DFT (PBEsol) predicts that La2NiAlO6 [P4/mmm, tetragonal] (remark: doubtful) has a net moment of 0.0 μB per atom.

MACE-MPA-0 (machine-learned potential) predicts that YAlO3 [Pm-3m, cubic] (constrained to the LaAlO3 lattice) has a longitudinal speed of sound in a polycrystal of 7.545 km/s, a transverse speed of sound in a polycrystal of 4.624 km/s and an elastic Debye temperature of 681.2 K. Measurements on unstrained YAlO3 (perovskite structure, Pnma) find a longitudinal speed of sound of 8.12 km/s (polycrystal) and a transverse speed of sound of 4.57 km/s (polycrystal).

SevenNet-l3i5 (machine-learned potential) predicts that K4PbI6 [Pbam, orthorhombic] has a volume of 45 Å³ per atom.

rigid-ion Morse (force field) predicts that ordered Sn0.5Si0.5O2 [I41md, tetragonal] (remark: without LO-TO splitting) has a top optical phonon of 994 cm⁻¹.

hybrid DFT (HSE06) gives Ti3GeO8 [Cmmm, orthorhombic] a calculated band gap of 3.0 eV.

DFT (PBEsol) gives ordered Ti0.5Hf0.5O2 [F-43m, cubic] (-0.5% isotropic strain within the (001) plane) a density of 3.015 g/cm³, a mean distance to the nearest neighbour of 1.824 Å, a shortest distance from Hf to its first shell of neighbours of 1.929 Å, a longest distance from Hf to its first shell of neighbours of 1.929 Å and a strain normal to the (001) plane of 0.787 %. In experiments on unstrained Ti0.5Hf0.5O2 (Pbcn), the density is 7.21 g/cm³.

SevenNet-0+D3(BJ) (machine-learned potential) predicts that 3R-GaSe (+1.6% (0001) biaxial strain, out-of-plane dimension fixed) has an energy relative to the unstrained cell of 4.133 meV/atom and a mean in-plane stress, positive in tension of 1.604 GPa.

DFT (PBE) predicts that YLiOS [P3m1, trigonal] has an elastic constant C13 of 22.20 GPa, an elastic constant C33 of 221.5 GPa, an elastic constant C44 of 15.90 GPa, a Poisson's ratio (Hill average) of 0.352, a longitudinal speed of sound in a polycrystal of 5.926 km/s and a transverse speed of sound in a polycrystal of 2.829 km/s.

non-SCC DFTB (tight binding) predicts that SiO2 [Pna21, orthorhombic] has a bulk modulus of 22 GPa. As measured, SiO2 (amorphous) has a bulk modulus of 36 GPa (adiabatic).

PET-OMAD-S (machine-learned potential) gives wurtzite GaAs [P63mc, hexagonal] (+1.5% isotropic strain within the (0001) plane) an energy relative to the unstrained cell of 4.756 meV/atom and a mean in-plane stress, positive in tension of 2.164 GPa.

MACE-MPA-0 (machine-learned potential) predicts that B1 YBi has a shear modulus (Hill average) of 30.46 GPa, a Young's modulus (Hill average) of 76.37 GPa, an elastic constant C11 of 120.9 GPa, an elastic constant C12 of 17.02 GPa and an elastic constant C44 of 20.98 GPa.

DFT-LDA predicts that Cd3In [Pm-3m] has a bulk modulus of 63 GPa.